compound	space group	method	result
tetragonal Mg5Au4Al	P4/mmm	r²SCAN	mean atoms-in-molecules (AIM) basin volume for Mg 5.8 Å3; mean atoms-in-molecules (AIM) basin volume for Au 30.2 Å3; mean atoms-in-molecules (AIM) basin volume for Al 27.9 Å3
monoclinic Zn3Mn3(AsO4)4	P21/c	r2SCAN+U	mean atoms-in-molecules (AIM) basin volume for Zn 10.0 Å3; mean atoms-in-molecules (AIM) basin volume for Mn 11.1 Å3; mean atoms-in-molecules (AIM) basin volume for As 7.9 Å3; mean atoms-in-molecules (AIM) basin volume for O 14.9 Å3
hexagonal SrY2Zn6	P6/mmm	r²SCAN	mean atoms-in-molecules (AIM) basin volume for Sr 18.5 Å3; mean atoms-in-molecules (AIM) basin volume for Y 17.2 Å3; mean atoms-in-molecules (AIM) basin volume for Zn 23.0 Å3
tetragonal thulium pyrogermanate	-	r²SCAN	mean atoms-in-molecules (AIM) basin volume for Tm 12.1 Å3; mean atoms-in-molecules (AIM) basin volume for Ge 7.8 Å3; mean atoms-in-molecules (AIM) basin volume for O 14.1 Å3
monoclinic europium(III) tungstate	C2/c	r²SCAN	mean atoms-in-molecules (AIM) basin volume for Eu 14.7 Å3; mean atoms-in-molecules (AIM) basin volume for W 10.0 Å3; mean atoms-in-molecules (AIM) basin volume for O 14.6 Å3
monoclinic Na2Tl3InBr6	C2/m	r2SCAN+rVV10	mean atoms-in-molecules (AIM) basin volume for Na 10.0 Å3; mean atoms-in-molecules (AIM) basin volume for Tl 32.5 Å3; mean atoms-in-molecules (AIM) basin volume for In 30.2 Å3; mean atoms-in-molecules (AIM) basin volume for Br 39.8 Å3
orthorhombic BaYCuTe3	Cmcm	r2SCAN+rVV10	mean atoms-in-molecules (AIM) basin volume for Ba 28.0 Å3; mean atoms-in-molecules (AIM) basin volume for Y 16.0 Å3; mean atoms-in-molecules (AIM) basin volume for Cu 16.3 Å3; mean atoms-in-molecules (AIM) basin volume for Te 41.6 Å3
hexagonal MnCo3	P-6m2	r²SCAN	mean atoms-in-molecules (AIM) basin volume for Mn 11.6 Å3; mean atoms-in-molecules (AIM) basin volume for Co 11.5 Å3
monoclinic Ca8AuSn2	C2/m	r²SCAN	mean atoms-in-molecules (AIM) basin volume for Ca 19.3 Å3; mean atoms-in-molecules (AIM) basin volume for Au 70.4 Å3; mean atoms-in-molecules (AIM) basin volume for Sn 63.9 Å3
rhombohedral SrAgGa2	R-3m	r²SCAN	mean atoms-in-molecules (AIM) basin volume for Sr 21.2 Å3; mean atoms-in-molecules (AIM) basin volume for Ag 24.3 Å3; mean atoms-in-molecules (AIM) basin volume for Ga 25.2 Å3
tetragonal BaNd2MnS5	I4/mcm	r²SCAN	mean atoms-in-molecules (AIM) basin volume for Ba 26.5 Å3; mean atoms-in-molecules (AIM) basin volume for Nd 18.5 Å3; mean atoms-in-molecules (AIM) basin volume for Mn 12.8 Å3; mean atoms-in-molecules (AIM) basin volume for S 27.8 Å3
rhombohedral LaSc2Cu4Al	R-3m	r²SCAN	mean atoms-in-molecules (AIM) basin volume for La 25.2 Å3; mean atoms-in-molecules (AIM) basin volume for Sc 11.7 Å3; mean atoms-in-molecules (AIM) basin volume for Cu 21.9 Å3; mean atoms-in-molecules (AIM) basin volume for Al 12.1 Å3
monoclinic Tl2AgCeCl6	P21/c	r2SCAN+U	mean atoms-in-molecules (AIM) basin volume for Tl 32.3 Å3; mean atoms-in-molecules (AIM) basin volume for Ag 19.6 Å3; mean atoms-in-molecules (AIM) basin volume for Ce 19.9 Å3; mean atoms-in-molecules (AIM) basin volume for Cl 32.2 Å3
tetragonal NbNi12Ga3	P4/mmm	r²SCAN	mean atoms-in-molecules (AIM) basin volume for Nb 11.9 Å3; mean atoms-in-molecules (AIM) basin volume for Ni 11.3 Å3; mean atoms-in-molecules (AIM) basin volume for Ga 11.1 Å3
trigonal ordered Cs0.5Rb0.5ZnAs	P-3m1	r2SCAN+rVV10	mean atoms-in-molecules (AIM) basin volume for Cs 37.0 Å3; mean atoms-in-molecules (AIM) basin volume for Rb 28.5 Å3; mean atoms-in-molecules (AIM) basin volume for Zn 19.6 Å3; mean atoms-in-molecules (AIM) basin volume for As 34.5 Å3
rhombohedral Ba3La3MgSe8	R-3m	r2SCAN+rVV10	mean atoms-in-molecules (AIM) basin volume for Ba 28.4 Å3; mean atoms-in-molecules (AIM) basin volume for La 22.8 Å3; mean atoms-in-molecules (AIM) basin volume for Mg 6.8 Å3; mean atoms-in-molecules (AIM) basin volume for Se 40.2 Å3